PET-OMat-S (machine-learned potential) predicts that orthorhombic Mn6FeCo5 (space group Immm) has a ΔE_f of -0.03 eV atom⁻¹. HISS gives beta-HCoO2 a computed minimum direct band gap of 5.336 eV. PET-OMat-S (machine-learned potential) predicts that trigonal Yb2GdIn3 (space group P-3m1) has a ΔE_f of -0.47 eV atom⁻¹. PBEsol gives monoclinic Mg4Ag4Zn7Ga (space group C2/m) (two solute atoms near each other) a density of states within about 0.4 eV of the Fermi energy of 0.288 states/eV per atom. r2SCAN gives monoclinic PdNb2S2Se4 (space group C2/m) a density of states within about 0.2 eV of the Fermi energy of 0.156 states/eV per atom. HSE06 gives the point defect Ge(Mg) in bridgmanite (MgSiO3) (sublattice concentration 1/8) a substitution energy E_sub of 6.03 eV. MACE-MPA-0 (machine-learned potential) gives monoclinic Sc3PdGe3 (space group C2/m) a shear modulus (VRH average) of 51.88 GPa, an E_VRH of 131.4 GPa, a VRH Poisson's ratio of 0.267, a speed of sound (longitudinal, polycrystalline) of 5.300 km s⁻¹, a transverse sound velocity v_t of the polycrystalline aggregate of 2.990 km s⁻¹ and a Debye temperature from elastic wave velocities of 372.6 K. PBEsol predicts that rhombohedral MgCdSTe (space group R3m) has a volume per atom of 28.4 Å³/atom. PET-OMat-S (machine-learned potential) predicts that hexagonal Hf4AlC3 (space group P63/mmc) has an incompressibility of 169 GPa. HSE03 predicts that the (10-11) rhombohedral MoPd4 surface (space group R-3m) (9.5 Å slab) has a computed E_g of 0.00 eV. DD-PBE0 predicts that orthorhombic Ga2GeO5 (space group Pnnm) has a computed widest gap in the density of states around E_F of 5.801 eV and a computed energy gap between occupied and unoccupied states of 5.801 eV. LDA predicts that cubic Hf4BC3 (space group Pm-3m) has a density of states within about 0.4 eV of the Fermi energy of 0.260 states/eV per atom. SOGGA gives a (100) film of YMnPdSi2 (about 8 Å thick) a magnetic moment of 0.61 μB/atom. PBEsol+DMFT predicts that K2NiBr5 (space group I4mm) has a maximum PM-phase persistent d-shell moment of 1.039 μB and a largest equal-time local magnetic moment of any d shell of 1.403 μB. PBEsol gives the (11-20) surface of RuPt2Au (space group R-3m) (6.9 Å film) an E_surf of 2.23 J m⁻². LDA gives the neutral point defect Va(Ba) in rhombohedral BaPd2Bi3 (space group R-3m) (vs. pure elements, 24 atoms/cell) (remark: doubtful: it includes the strain energy of another functional's geometry) a ΔE_f of 4.35 eV. r2SCAN predicts that a neutral Sc vacancy in ScPd6Sb (space group P4/mmm) (32-atom cell) has a mean outward relaxation of the nearest neighbours around the defect of -0.007 Å and a largest host-atom relaxation distance of 0.041 Å. r²SCAN+rVV10 gives tetragonal Zr2RhNiCu2In2 (space group P-4m2) a density of states within about 0.4 eV of the Fermi energy of 0.541 states/eV per atom. PBEsol gives the (10-10) surface of Ba2NiF6 (space group P-3m1) (9.9 Å film) a largest local magnetic moment (spin contribution) of 1.652 μB. MACE-MPA-0 (machine-learned potential) gives orthorhombic Mg2NiCoSb2 (space group Ibam) a shear modulus (VRH average) of 25.80 GPa, an E_VRH of 68.51 GPa, a maximum phonon frequency at Γ (simulation cell) of 236.3 cm⁻¹, a VRH Poisson's ratio of 0.328, a speed of sound (longitudinal, polycrystalline) of 4.064 km s⁻¹ and a transverse sound velocity v_t of the polycrystalline aggregate of 2.056 km s⁻¹. MGGAC gives the (100) monoclinic Ru2Si surface (space group C2/m) (4.9 Å slab) a density of states within about 0.2 eV of the Fermi energy of 0.998 states/eV per atom. TPSS predicts that the neutral point defect Va(Sn) (4-fold site) in monoclinic MgZnSnO4 (space group Cm) (calculated in a cell of 28 atoms) has a M_tot per cell of 4 μB and a largest local magnetic moment (spin contribution) of 0.544 μB. PBEsol gives the point defect Zn(Al) (site 1 of 3) in monoclinic GaAl3N2As2 (space group Pm) (sublattice concentration 1/12) (remark: doubtful) a density of states within about 0.4 eV of the Fermi energy of 0.117 states/eV per atom. r²SCAN+D3(BJ)+SOC predicts that the neutral point defect Rh(Ir) in tetragonal Nb2IrRh (space group P4/mmm) (calculated in a cell of 32 atoms) has a density of states within about 0.4 eV of the Fermi energy of 0.802 states/eV per atom.